r2SCAN+rVV10 gives amorphous Sn42Ga38Zn20 oxide (remark: a learned potential made the glass; this method failed its lab check; its conductivities tend to be low) an Allen–Feldman thermal conductivity κ_AF at T = 100 K of 0.454 W/(m·K), an Allen–Feldman thermal conductivity κ_AF at T = 150 K of 0.607 W/(m·K), an Allen–Feldman thermal conductivity κ_AF at T = 200 K of 0.712 W/(m·K), an Allen–Feldman thermal conductivity κ_AF at T = 250 K of 0.784 W/(m·K), an Allen–Feldman thermal conductivity κ_AF at T = 400 K of 0.898 W/(m·K) and an Allen–Feldman thermal conductivity κ_AF at T = 500 K of 0.933 W/(m·K).
DFT (r2SCAN) predicts that Mo68Ni18P14 glass (at.%) (remark: a learned potential made the glass; this method failed its lab check) has a κ_tot at 600 K of 11.7 W/(m·K).
DFT (r2SCAN) gives Ni50W17B33 glass (at.%) (remark: a learned potential made the glass; this method failed its lab check) a κ_tot at 600 K of 9.38 W/(m·K).
r2SCAN+rVV10 gives Sb23Se77 glass (at.%) (remark: a learned potential made the glass) a ⟨Z*⟩ of Sb of 3.14 e and a ⟨Z*⟩ of Se of -0.92 e.